[r2SCAN+rVV10] Cs₂CdZnSb₂ in No. 72: energy of formation = -0.49 eV per atom
[r²SCAN] MnPa₂S₅ in No. 55: energy of formation = -1.67 eV per atom
[r2SCAN+rVV10] K₃NaCe₃S₈ in No. 166: energy of formation = -1.82 eV per atom
[r²SCAN] BaPd2In in Pmmn: energy of formation = -0.70 eV per atom
[r²SCAN] Na₂PaS₃ in No. 12: energy of formation = -1.76 eV per atom
[r²SCAN] TaNiPd₂ in No. 139: energy of formation = -0.39 eV per atom
[r²SCAN] Y₂TiRh₂ in No. 15: energy of formation = -0.74 eV per atom
[r²SCAN] BaVS₃ in No. 62: energy of formation = -1.67 eV per atom
[r²SCAN] CrRu₆Ir₂ in No. 12: energy of formation = -0.02 eV per atom
[r2SCAN+rVV10] C₁₂H₁₂BBrCdN₈ in No. 85: energy of formation = -0.15 eV per atom
[r2SCAN+rVV10] NiGeTe₄ in No. 10: energy of formation = -0.06 eV per atom
[r2SCAN+U] CaMg₃₀CoO₃₂ in No. 123: energy of formation = -2.98 eV per atom
[r²SCAN] KMn(CN)₃ in No. 14: energy of formation = -0.20 eV per atom
[r2SCAN+rVV10] FrAmI₃ in No. 63: energy of formation = -1.69 eV per atom
[r2SCAN+rVV10] Sc₃Bi₂Te in No. 12: energy of formation = -1.02 eV per atom
[r²SCAN] PbMgCr₂O₈ in No. 164: energy of formation = -2.00 eV per atom
[r²SCAN] Y3Mg3ZnGa2 in P-62m: energy of formation = -0.52 eV per atom
[r²SCAN] Mn₂GaS₄ in No. 227: energy of formation = -0.91 eV per atom
[r2SCAN+U] BaFeP₂O₇ in No. 14: energy of formation = -2.69 eV per atom
[r2SCAN+rVV10] C15H8Cl2Fe2O7 in P-1: energy of formation = -0.32 eV per atom
[r²SCAN] Fe₂Ga in No. 189: energy of formation = -0.05 eV per atom
[r2SCAN+rVV10] RbYBe2Br8 in R-3: energy of formation = -1.60 eV per atom
[r2SCAN+U] MnFe₃Cr₂(PO₄)₆ in No. 1: energy of formation = -2.26 eV per atom
[r²SCAN] Ca₂GaRhO₅ in No. 36: energy of formation = -2.30 eV per atom